DFT results

With hybrid DFT (HSE06), we obtain for WMo<sub>2</sub>O<sub>6</sub> [P4<sub>2</sub>/mnm] a ΔH<sub>f</sub> of -1.89 eV/atom.